Calculated properties

Compound, Space group, Case, Theory, Optical dielectric constant (AMSET input)
TlTaS3, "Pnma, orthorhombic", "temperature: 600, bands: hse06, carriers: electrons, doping: 19", perturbation theory (r2SCAN), 10.0
CsGe7P15, "R3m, rhombohedral", "temperature: 900, bands: hse06, carriers: electrons, doping: 19", perturbation theory (r2SCAN), 11.2
Pd3SnO8, "P21/c, monoclinic", -, perturbation theory (r2SCAN), 14.3
Te2Se, C2, "temperature: 300, bands: hse06, carriers: holes, doping: 19", perturbation theory (r2SCAN), 15.9
TiPtSi, "F-43m, cubic", "temperature: 300, bands: hse06, carriers: holes, doping: 19", perturbation theory (r2SCAN), 16.3
Lu2Mo4O15, "P21/c, monoclinic", -, perturbation theory (r2SCAN), 3.5
Na2ZnPbSn4, "P1, triclinic", "temperature: 600, bands: hse06, carriers: holes, doping: 19", perturbation theory (r2SCAN), 26.1
CsNbMoTe4, "Pbcm, orthorhombic", "temperature: 600, bands: hse06, carriers: holes, doping: 19", perturbation theory (r2SCAN), 10.9
CuPdSe2Cl, "Pnma, orthorhombic", "temperature: 600, bands: hse06, carriers: electrons, doping: 19", perturbation theory (r2SCAN), 14.0
CdZnAs4, "F222, orthorhombic", "temperature: 900, bands: hse06, carriers: holes, doping: 19", perturbation theory (r2SCAN), 13.4
Cu2AgSnP7, "P-1, triclinic", -, perturbation theory (r2SCAN), 15.9
HgP2, "Pna21, orthorhombic", "temperature: 300, bands: hse06, carriers: holes, doping: 19", perturbation theory (r2SCAN), 11.6
CuAsTeSe, "Pnma, orthorhombic", "temperature: 600, bands: hse06, carriers: electrons, doping: 19", perturbation theory (r2SCAN), 17.4
MgPo, F-43m, -, perturbation theory (r2SCAN), 6.1
Sn3As4, P-43m, "temperature: 900, bands: hse06, carriers: electrons, doping: 19", perturbation theory (r2SCAN), 14.9
InRhS3, "I41/amd, tetragonal", "temperature: 600, bands: hse06, carriers: electrons, doping: 19", perturbation theory (r2SCAN), 10.0
PbPtS3, "Pnma, orthorhombic", "temperature: 600, bands: hse06, carriers: electrons, doping: 19", perturbation theory (r2SCAN), 14.1
BaCu2O2, "I41/amd, tetragonal", "temperature: 900, bands: hse06, carriers: electrons, doping: 19", perturbation theory (r2SCAN+U), 5.0
GaPSe4, "P-42c, tetragonal", -, perturbation theory (r2SCAN), 5.9
TlCuZrSe3, "Cmcm, orthorhombic", "temperature: 600, bands: hse06, carriers: electrons, doping: 19", perturbation theory (r2SCAN), 11.9
CdZn2Sb3, P21/c, "temperature: 600, bands: hse06, carriers: holes, doping: 19", perturbation theory (r2SCAN), 20.6
ZnCo2Se4, "Fd-3m, cubic", "temperature: 600, bands: hse06, carriers: electrons, doping: 19", perturbation theory (r2SCAN), 14.7
BaBeSiSe4, "Ama2, orthorhombic", "temperature: 300, bands: hse06, carriers: holes, doping: 19", perturbation theory (r2SCAN), 5.0
GeSbTe, Pnna, "temperature: 600, bands: hse06, carriers: electrons, doping: 19", perturbation theory (r2SCAN), 12.8